DFT results

## gas-phase dissociative electron attachment e⁻ + MoCp(NH2) → Mo(NH2)⁻ + Cp
CCSD(T)//ωB97X-D3(BJ) results
remark: not checked against measurements
thermochemical onset at 0 K: 3.36 eV

## free-standing α-Al2O3 in the corundum structure (R-3c, (11-20) slab, thickness = 6 cation layers), indexed using lattice parameters 4.8, 4.8 and 13.0 Å, applied biaxial strain of -2%, nothing adsorbed
one-shot HSE06 on r2SCAN+rVV10 orbitals and geometries results
remark: not checked against measurements; the k-mesh can miss a band edge
ionisation potential averaged over the two faces: 7.91 eV
mean of the top- and bottom-surface EAs: 2.69 eV
calculated energy band gap (counting any surface states): 5.2 eV